formula & case & method & energy relative to the unstrained structure [meV per atom] & longitudinal stress in uniaxial tension (+) or compression (−) [GPa] \\
\hline
D03 triiron aluminide & under uniaxial strain of -3.6% in the [111] direction, other dimensions fixed & PET-OMat-S (machine-learned potential) & 15.50 & -12.20 \\